- rutile GeO<sub>2</sub>, diffusion of germanium-site tantalum via germanium vacancies, path: the lowest for long-range travel along one line, charge -3: DFT-PBEsol (remark: not checked against measurements) lowest principal value of the migration dipole tensor, P<sub>saddle</sub> − ⟨P<sub>ground</sub>⟩ with the ground state averaged over its orientations (positive when it dilates the lattice) 1.9 eV, ΔP<sub>2</sub> (ΔP<sub>1</sub> ≤ ΔP<sub>2</sub> ≤ ΔP<sub>3</sub>), principal values of the saddle-point elastic dipole minus the orientation-averaged ground-state dipole, positive = expansive 13.3 eV, largest eigenvalue of ΔP<sub>ij</sub> = P<sub>ij</sub>(saddle) − ⟨P<sub>ij</sub>(ground state)⟩ averaged over orientations (positive for lattice expansion) 15.1 eV